First-principles data

[DFT-r2SCAN] LaCoSi3 (C2/m), (001) surface, no spin: work function = 2.7 eV
[DFT-r2SCAN] TaMoB3 (Cmcm), (131) surface: work function = 4.5 eV
[DFT-r2SCAN] Ta₆CN₂ (101̄0) surface (P3̄1m): work function = 3.9 eV
[DFT-r2SCAN] RhAuAl₂ (001) surface (Cmme): work function = 4.8 eV
[r²SCAN+rVV10] HgNb₈P₄Se₈ (0001) surface (P6̄m2): work function = 5.8 eV
[DFT-r2SCAN] Mg3Sc2Hf3O3N5 (P4/mmm), (110) surface: work function = 1.7 eV
[DFT-r2SCAN] Sc₂Zr₃Hg₄B₈ (0001) surface (R3̄m): work function = 4.4 eV
[DFT-r2SCAN] hexagonal MgB₂ (0001) surface: work function = 3.6 eV